DFT results

Compound & Space group & Case & Theory & Remark & Result \\
\hline
MoNi5 & F-43m & Pb substituting for Mo, 1 in 4 & OFR2 & - & density of states within about 0.4 eV of the Fermi level 1.134 states/eV per atom \\
Ta5Nb2Co6 & R-3m & - & hybrid DFT (HSE06) & - & density of states within about 0.4 eV of the Fermi level 0.686 states/eV per atom \\
ordered Sr0.5Ca0.5Bi3 & P4/mmm & - & DFT-PBEsol & - & density of states within about 0.4 eV of the Fermi level 0.516 states/eV per atom \\
Ta5Cu4Ge4 & P-1 & niobium at the tantalum position (11-fold site), 1 in every 10 substituted & hybrid DFT (HSE06) & - & density of states within about 0.4 eV of the Fermi level 0.228 states/eV per atom \\
Au16Al7Ge & Fmmm & close pair & r²SCAN+D3(BJ) & - & density of states within about 0.4 eV of the Fermi level 0.230 states/eV per atom \\
LaCuIn & P31m & zinc at the indium position, 1 in every 9 substituted & DFT (r2SCAN) & - & density of states within about 0.4 eV of the Fermi level 0.625 states/eV per atom \\
corundum-type Ti2O3 & R-3c & - & EV93 & doubtful: the average over energy may be far from the value at the Fermi level itself, and can even change the other way & density of states within about 0.4 eV of the Fermi level 0.574 states/eV per atom \\
Cu4GaGe & Imma & - & optB86b-vdW & - & density of states within about 0.4 eV of the Fermi level 0.228 states/eV per atom \\
AlV3O6 & Cm & - & DFT-PBEsol & - & density of states within about 0.4 eV of the Fermi level 0.484 states/eV per atom; spin polarisation near the Fermi level 67.72 %; largest spin moment on one atom 1.773 μB \\
Mg5In & C2/m & aluminum at the magnesium position (site 3 of 3), 1 in every 45 substituted & DFT-PBEsol & - & density of states within about 0.4 eV of the Fermi level 0.399 states/eV per atom \\
americium(III) oxychloride & P4/nmm & iodine at the chlorine position, 1 in every 8 substituted & DFT (r2SCAN) & doubtful: it relaxed to a cell whose proportions differ from the given one's by over 8% & density of states within about 0.4 eV of the Fermi level 0.757 states/eV per atom; spin polarisation near the Fermi level 100 %; net spin moment of the cell 48 μB; largest spin moment on one atom 5.439 μB \\
Au4Sn3 & I-43d & - & hybrid DFT (HSE06) & - & density of states within about 0.4 eV of the Fermi level 0.317 states/eV per atom \\
SrFeRhAs2 & I-4m2 & tin at the arsenic position, doped with 25% tin & DFT (LDA) & - & density of states within about 0.4 eV of the Fermi level 0.606 states/eV per atom \\
MgLa4Co & F-43m & Ir substituting for Co, 1 in 4 & hybrid DFT (HSE06) & - & density of states within about 0.4 eV of the Fermi level 0.780 states/eV per atom \\
Mn4Co6SiGe & Amm2 & - & TASK & - & density of states within about 0.4 eV of the Fermi level 0.632 states/eV per atom; spin polarisation near the Fermi level -21.97 %; largest spin moment on one atom 3.637 μB \\
Ti4Nb3N7 & C2/m & neutral nitrogen monovacancy (site 2 of 4), 42 atoms per supercell & DFT-PBEsol & - & density of states within about 0.4 eV of the Fermi level 0.412 states/eV per atom \\
B20 NiSi & P213 & - & DFT (r2SCAN) & - & density of states within about 0.4 eV of the Fermi level 0.327 states/eV per atom \\
TiCoCuAl & F-43m & - & TM & - & density of states within about 0.4 eV of the Fermi level 0.752 states/eV per atom \\
CaSc2In9 & P4/mmm & neutral interstitial hydrogen atom, 24 atoms per supercell & DFT-PBEsol & - & density of states within about 0.4 eV of the Fermi level 0.444 states/eV per atom \\
CaHfCu4Al2 & P-6m2 & molybdenum at the hafnium position, 1 in every 4 substituted & DFT-PBEsol & - & density of states within about 0.4 eV of the Fermi level 0.426 states/eV per atom \\
Ir4Rh & C2/m & platinum at the rhodium position, 1 in every 6 substituted & optPBE-vdW & - & density of states within about 0.4 eV of the Fermi level 1.041 states/eV per atom \\
Sr3CaAl8 & P3m1 & neutral Sr vacancy (next to 12 Al and 4 Sr), 36-atom cell & hybrid DFT (HSE06) & - & density of states within about 0.4 eV of the Fermi level 0.417 states/eV per atom \\
Cr5Ir & P4/mmm & gold at the iridium position, 1 in every 4 substituted & r²SCAN+rVV10 & doubtful & density of states within about 0.4 eV of the Fermi level 0.562 states/eV per atom; spin polarisation near the Fermi level 65.31 %; net spin moment of the cell 13.68 μB; largest spin moment on one atom 2.832 μB \\
AuCu4In & F-43m & silver at the indium position, 1 in every 4 substituted & DFT-PBEsol & - & density of states within about 0.4 eV of the Fermi level 0.334 states/eV per atom \\
scandium sesquitelluride & C2/m & - & DFT-PBEsol & - & density of states within about 0.4 eV of the Fermi level 0.142 states/eV per atom \\
ordered Zr0.5Ti0.5Se2 & P2/m & bismuth at the titanium position, 1 in every 4 substituted & r²SCAN+SOC & - & density of states within about 0.4 eV of the Fermi level 0.258 states/eV per atom \\
Ti3Co2Au3 & P-62m & Cu substituting for Au, 1 in 9 & hybrid DFT (HSE06) & - & density of states within about 0.4 eV of the Fermi level 0.385 states/eV per atom \\
ordered InP0.5Sb0.5 & P-1 & neutral antisite phosphorus on the indium sublattice (next to 1 P and 4 Sb), 36 atoms per supercell & GAM & - & density of states within about 0.4 eV of the Fermi level 0.285 states/eV per atom \\
LaRuSn & C2/m & neutral ruthenium interstitial, 36 atoms per supercell & HSEsol & - & density of states within about 0.4 eV of the Fermi level 0.415 states/eV per atom \\
Sr2CaPd3Sb4 & C222 & lithium at the palladium position (8-fold site), 1 in every 9 substituted & DFT (r2SCAN) & - & density of states within about 0.4 eV of the Fermi level 0.407 states/eV per atom \\
A15 Nb3In & - & gallium at the indium position, 1 in every 8 substituted & r²SCAN+D3(BJ) & - & density of states within about 0.4 eV of the Fermi level 1.208 states/eV per atom \\
BaZn5 & Cmcm & - & AM05 & - & density of states within about 0.4 eV of the Fermi level 0.399 states/eV per atom \\